Simulation summary

Li3CrO4 (space group Pmn21) | DFT (LDA) | calculated largest eigenvalue gap in the neighborhood of the Fermi level: 2.834 eV | calculated E_LUMO − E_HOMO: 0.000 eV
SnPtSSe₃ (space group C2/m), two-dimensional (2D) nanosheet, 2 layers | HSE06@PBE | calculated Eg^dir: 1.512 eV
GaNO₄ (space group I4̄), Sn dopant on a Ga site, 1 in 4 | DFT-PBEsol | substitution energy E_sub: 2.17 eV
BiSb3Se3Te3 (space group Pm), sheet, 2 layers | PET-MAD-S 1.6+D3(BJ) (machine-learned potential) | energy of cleavage: 0.34 J m⁻²
PdPt₂Co₃O₆(010) slab (space group C2/m), 8.4 Å film | DFT (LDA) (remark: doubtful: it includes the strain energy of another functional's geometry) | surface formation energy: 2.20 J m⁻²
TiTe₂, two-dimensional (2D) nanosheet | DFT (LDA) | work function: 5.02 eV
corundum-type In₂O₃(101̄1) slab (space group R3̄c), 9.2 Å film | DFT-PBE | ionization potential: 6.58 eV [experiment: In2O3 (Ia-3): ionisation energy = 8.15 eV]
TiNbSiGe (space group Cm), Mn dopant on a Ti site, 1 in 8 | DFT (r2SCAN) (remark: doubtful: it includes the strain energy of another functional's geometry) | substitution energy E_sub: 1.14 eV